Computed values

mBEEF gives the (110) face of L21 ScPd2Al (8.9 Å thick layer) (remark: doubtful: it includes the strain energy of another functional's geometry) a surface energy of 1.30 J/m².
PBEsol predicts that the (100) face of Ni3Fe (#129) (6.1 Å thick layer) has a surface energy of 2.76 J/m².
LDA predicts that the (100) face of KNa2P (#59) (9.8 Å thick layer) (remark: doubtful: it includes the strain energy of another functional's geometry) has a surface energy of 0.47 J/m².
PBEsol gives the (010) face of CuGaSTe (#9) (12.0 Å thick layer) a surface energy of 0.41 J/m².
r2SCAN gives the (100) surface of FrLiHgSe2 (I-4m2) (6.6 Å film) a surface energy of 0.40 J/m².
PBEsol predicts that the (001) surface of Ti4W (P21/m) (13.8 Å film) has a surface energy of 2.07 J/m².
HISS+SOC predicts that the (110) face of SrLaAuGe (#216) (10.6 Å thick layer) (remark: doubtful: it includes the strain energy of another functional's geometry) has a surface energy of 0.67 J/m².
PET-MAD-S 1.6 (machine-learned potential) predicts that the (010) face of TiNb2Mo3 (#38) (11.4 Å thick layer) has a surface energy of 2.55 J/m².